Calculated properties

Ga$_{2}$Ir$_{2}$Sc in I4/mmm / MACE-MPA-0 (machine-learned potential) / average volume per atom 17.3 Å3/atom